When a surface Sn atom (bonded to 6 O; 2.0 Å below the surface's top heavy atom; one of 12 alike) of hydroxylated rutile SnO2(110), with 4.7 terminal OH and 4.7 bridging OH per nm² is calculated with r²SCAN ΔSCF on r²SCAN+rVV10 geometries (remark: its lab check passed, but had no case like this; its calibration, in a metal, may not carry over), the Sn 3d5/2 core-electron binding energy (CEBE) relative to vacuum after calibration to a single measured line is 492.19 eV.